| Formula | Space group | Case | Theory | Remark | Surface energy per unit area [J m-2] |
|---|---|---|---|---|---|
| Li4CuNCl2 | Immm | (010) surface, 14.7 Å film | WC | doubtful: it includes the strain energy of another functional's geometry | 0.4 |
| SrSbAsO6(11-20) surface | P312 | 5.1 Å thick film | MACE-MPA-0 (machine-learned potential) | - | 0.9 |
| AlCo(001) surface | P213 | 6.8 Å thick film | EAM (force field) | - | 2.6 |
| Mo5Ta3(100) surface | I4mm | 9.0 Å thick film | r²SCAN+SOC | doubtful: it includes the strain energy of another functional's geometry | 3.0 |
| In3NiLa3Ge2(10-10) surface | P-62m | 6.5 Å thick film | PBEsol | - | 1.0 |
| ThBaSb2(11-20) surface | R-3m | 6.9 Å thick film | MACE-MPA-0 (machine-learned potential) | - | 0.8 |
| K2CsAt3(10-10) surface | P-3m1 | 9.0 Å thick film | PBEsol | - | 0.2 |
| BiFr3(110) surface | Fm-3m | 13.3 Å thick film | r²SCAN | - | 0.1 |
| scheelite WCaO4(101) surface | - | 4.7 Å thick film | HSE06 | - | 0.4 |
| Sn6Cu5Au(11-20) surface | R-3 | 3.6 Å thick film | HSE06 | doubtful: it includes the strain energy of another functional's geometry | 0.6 |
| Pt5Ni7 | C2/m | (001) surface, 16.4 Å film | MEAM (force field) | - | 1.9 |
| AlGa2Ca4(10-11) surface | R-3m | 8.7 Å thick film | PET-MAD-S 1.6 (machine-learned potential) | - | 0.9 |